Computed values

Q: What does r²SCAN give for As on Si's site next to F on O's site in α-quartz SiO2 [P3221] (in its lowest form at each charge) (remark: not checked against measurements)?
A: The minimum principal component of the elastic dipole tensor for q = 0 (positive = expansive) is 2.7 eV, the intermediate eigenvalue of the elastic dipole tensor in charge state 0 (positive for lattice expansion) is 6.7 eV and the highest principal component of the elastic dipole tensor, P_max (charge state 0, positive for expansion of the host) is 9.1 eV.

Q: What does LAK + Boltzmann transport with a constant mean free path give for Ni3Te2 [P2_1/m] (r2SCAN-relaxed structure, b < a < c) (remark: not checked against measurements)?
A: The transverse ordinary magnetoresistance Δρ/ρ0 (three-axis mean, B × mean free path = 100 T·nm) is 2.3 %, the transverse ordinary magnetoresistance Δρ/ρ0 (three-axis mean, B × mean free path = 1000 T·nm) is 54 %, the orbital contribution to the longitudinal magnetoresistance at Bλ = 100 T nm, averaged over x, y and z is 1.3 % and the orbital contribution to the longitudinal magnetoresistance at Bλ = 1000 T nm, averaged over x, y and z is 26 %.

Task: estimate the PBE0-D3(BJ) result for gaseous TiCl3(hmds) (hmds: bis(trimethylsilyl)amido).
Answer: minimum Ti-Cl distance from the central atom to a ligand 2.193 angstrom, d_max(Ti-Cl), center to ligand 2.205 angstrom, R(Ti-N), central atom-ligand 1.827 angstrom, IAO net atomic charge on the central titanium atom 1.24 e and QTAIM charge on the central Ti 2.08 e

Q: What does ωB97M-V//ωB97X-D3(BJ) give for gaseous NiBr (name: nickel monobromide) (remark: not checked against measurements; the double hybrid and the other functionals disagree; a ground state's spin is unsure)?
A: The adiabatic electron affinity (AEA) is 1.35 eV.

Q: What does r²SCAN+rVV10//rev-vdW-DF2 give for the reaction Mo(CH3)Cp2Cl* → MoCp2Cl* + CH3* on Mo(110) (remark: the same calculation in rev-vdW-DF2 missed its lab check; the barrier may be far too high, as the path may not begin at the reactant's lowest pose; no saddle was found on the path)?
A: The energy barrier of the proposed pathway from the adsorbed reactant is 0.51 eV.

Task: estimate the LC-ωPBE-D3(BJ)/SMD//B3LYP-D4 result for aqueous-phase Si–F hydrolysis of Si(OH)F2-F by H2O (3 additional explicit water molecules, pure water, associative mechanism) (remark: this method missed its lab check).
Answer: Gibbs energy change ΔG for forming the prereaction complex from the separated reactants at 25 °C 9.4 kJ mol⁻¹, G_rel of the 1st TS (forming Si–O bond, 25 °C, zero at separated reactants) 27.1 kJ mol⁻¹, ΔG for forming the first intermediate, an adduct, from the separate reactants at 25 °C 2.9 kJ mol⁻¹, Gibbs free energy change from the separated reactants to the second intermediate, an adduct, at 25 °C 6.9 kJ mol⁻¹, ΔG(separated reactants → Si-F cleavage TS3) at 25 °C 31.9 kJ mol⁻¹ and ΔG of the product complex vs. separated reactants (25 °C) 8.1 kJ mol⁻¹

Q: What does ωB97M-V//ωB97X-D3(BJ) give for the gas-phase dissociation ReCl → Re + Cl (remark: not checked against measurements; includes a large, rough spin-orbit shift; a ground state's spin is unsure)?
A: The bond strength (BDE, 0 K) is 3.38 eV.

Task: estimate the r²SCAN+rVV10 result for a GaSe-like AlS monolayer supported by a monolayer of polar α-phase In2Se3 (2×2 on √3×√3 cells, rotated by 30°, the polar layer strained to fit) (remark: not checked against measurements).
Answer: biaxial strain of the α-In2Se3 layer 1.98 %, magnitude of the electrostatic potential step across a lone α-In2Se3 layer on this lattice 1.325 V and biaxial strain of the GaSe-type AlS layer 0.00 %

Task: estimate the r²SCAN+rVV10 result for a free-standing (111) film of 2 cation layers cut from polar orthorhombic (Pca21) ZrO2 (polar axis c, with 4 H2O taken up on each face per 46 Å² cell) (remark: not checked against measurements).
Answer: vertical distance from cation layer 1 to cation layer 2, counted from the surface with positive bound charge 3.002 angstrom

Q: What does HSE06 on r²SCAN+rVV10 geometries give for polar orthorhombic (Pca2_1) HfO2, Gd on 6.25% of cation sites, Sc on 6.25% of cation sites, compensating O vacancies on 3.12% of O sites (zero pressure, single Hf28Gd2Sc2O62 SQS realization, uniform (no nucleation or domain walls) switching via Pbcm with through-plane O displacement past the cations) (remark: not checked against measurements)?
A: The ferroelectric switching barrier is 186.9 meV per formula unit.

Q: What does r²SCAN give for heavily beryllium-doped InP (F-43m, 1.2×10²¹ dopant atoms/cm³ on 6.25% of the indium sites) (without spin-orbit coupling, r2SCAN+rVV10 cell size and shape kept as before doping, periodically spaced neutral dopants) (remark: not checked against measurements)?
A: The doped-to-undoped band velocity ratio at the Fermi surface, corrected for supercell band folding is 0.96, the spectral weight of the band crossing EF after unfolding is 96 %, the beryllium admixture in the band at the Fermi energy is 0.9 % and the host band weight on the substitution site before doping (at the Fermi surface) is 1.7 %.

Task: estimate the PBE0-D3(BJ)//ωB97X-D3(BJ) result for the gas-phase ion-pair formation e⁻ + SnMe3(OCH2CF3) → SnMe3⁺ + OCH2CF3⁻ + e⁻ (remark: not checked against measurements).
Answer: thermochemical threshold at 0 K 7.52 eV

Task: estimate the HSE result for H_i defect in amorphous In-Zn oxide, cation ratio In:Zn = 2:1 (mean over 4 sites with 2 Zn around the site, Fermi level at the conduction band minimum, against ½H2) (remark: a learned potential made the glass; not checked against measurements; some of its traps are shallow in r2SCAN, and may ionise in a larger cell).
Answer: E_f (q = -1, hydride only at q = -1) 1.13 eV

Q: What does RPBE//rev-vdW-DF2 give for adsorbed AlCl2I on Al/Rh-terminated RhAl(110) (remark: the same calculation in rev-vdW-DF2 missed its lab check; a pose with a barely broken bond is lower; some starts fell apart, so it may be short-lived)?
A: The adsorption energy E_ads (negative = bound) is -1.26 eV and the formation energy relative to Al(s), HCl(g), HI(g) and H2(g) is -4.07 eV.

Task: estimate the scalar-relativistic CCSD(T) result for a neutral Ar atom interacting with a neutral Sb atom in vacuum (lowest state found, referenced to the free atoms) (remark: not checked against measurements).
Answer: interatomic potential energy U(r) at r = 0.4 Å 3031.7 eV, interatomic potential energy U(r) at r = 0.45 Å 2207.3 eV, interatomic potential energy U(r) at r = 0.5 Å 1655.8 eV, interatomic potential energy U(r) at r = 0.6 Å 981.5 eV, interatomic potential energy U(r) at r = 0.7 Å 584.3 eV and interatomic potential energy U(r) at r = 0.8 Å 363.8 eV

Task: estimate the r²SCAN+rVV10 result for t-phase ZrO2 (P42/nmc) doped with 3.12% Al (cation-site basis) and 1.56% F (anion-site basis) (σ = 0, single SQS configuration, Zr31AlO63F).
Answer: mean Bader charge on Al atoms 2.60 e, mean Bader charge on Zr atoms 2.70 e, mean Bader charge on O atoms -1.35 e and mean Bader charge on F atoms -0.88 e

Q: What does ωB97M-V without VV10//ωB97X-D3(BJ) give for gaseous VCl3(NMe2) (name: trichloro(dimethylamido)vanadium) (remark: not checked against measurements)?
A: The average static electronic dipole polarizability is 17.8 Å³.

Task: estimate the RPBE//rev-vdW-DF2 result for Ni(CH2CHCH2)2* dissociation to Ni(CH2CHCH2)* + CH2CHCH2* on NiSi2(111)-Si.
Answer: barrier height from the adsorbed reactant to the transition state 0.08 eV and transition-state level on the energy profile, with the gas-phase reactant as zero -1.44 eV

Q: What does scalar-relativistic r²SCAN give for an isolated pair of neutral C and Ga atoms (lowest electronic state found, head-on collision, by centre-of-mass energy) (remark: not checked against measurements)?
A: The minimum internuclear distance at a collision energy of 1000 eV is 0.3596 angstrom and the minimum internuclear distance at a collision energy of 3000 eV is 0.2198 angstrom.

Q: What does HSE06 + Boltzmann transport with a constant mean free path give for MoNi3 [Pmmn] (r²SCAN geometry, a < c < b setting) (remark: not checked against measurements)?
A: The transverse ordinary magnetoresistance Δρ/ρ0 (three-axis mean, B × mean free path = 100 T·nm) is 0.75 %, the transverse ordinary magnetoresistance Δρ/ρ0 (three-axis mean, B × mean free path = 1000 T·nm) is 23 %, the orbital contribution to the longitudinal magnetoresistance at Bλ = 100 T nm, averaged over x, y and z is 0.35 % and the orbital contribution to the longitudinal magnetoresistance at Bλ = 1000 T nm, averaged over x, y and z is 9.2 %.

Q: What does rev-vdW-DF2 give for the elementary step SiHF3* + * → SiHF2* + F* on TaSi2(10-12) with Si termination (remark: not checked against measurements)?
A: The reaction energy with each species adsorbed separately is -0.19 eV.

Q: What does r²SCAN give for the Σ41 (443)[1-10] symmetric tilt grain boundary in bcc W (remark: not checked against measurements)?
A: The ideal work of separation referenced to relaxed pristine surfaces is 5.05 J m-2 and the work of separation of the perfect crystal along the grain boundary planes is 7.84 J m-2.

Q: What does transition-state theory on ωB97M-V//r²SCAN+rVV10 with a CCSD(T) cluster correction give for the reaction SnH4(g) + H* → SnH3* + H2(g) (exchange with a surface group; the two bonds swap partners) at a surface Ge atom next to Ge on Si(001)-(2×1):H (lateral cell area of 2.36 nm²) (remark: not checked against measurements)?
A: The log10 r (r in s⁻¹ per free site), from the gas phase at 1 Torr and 400 °C is -11.6, the log10 r (r in s⁻¹ per free site), from the gas phase at 1 Torr and 600 °C is -8.2, the log10 r (r in s⁻¹ per free site), from the gas phase at 1 Torr and 800 °C is -6.0, the log10 r (r in s⁻¹ per free site), from the gas phase at 1 Torr and 1000 °C is -4.4, the log10 of the rate constant in s⁻¹ from the adsorbed state at 400 °C is -4.0 and the log10 of the rate constant in s⁻¹ from the adsorbed state at 600 °C is -0.3.

Task: estimate the rev-vdW-DF2 on r²SCAN+rVV10 geometries result for one Al atom on free-standing graphene with a four-atom vacancy (one C plus its three nearest neighbours removed) whose 6 rim atoms each carry one H (remark: the same calculation in r2SCAN+rVV10 missed its lab check).
Answer: binding energy at the global-minimum site with respect to the free atom, positive if bound 2.05 eV, ETS − E_free atom for penetration through the sheet -0.72 eV, lowest-energy-site energy with respect to an adatom on the pristine monolayer -0.91 eV and energy change from an adatom on the pristine sheet to the transition state for crossing the sheet 0.43 eV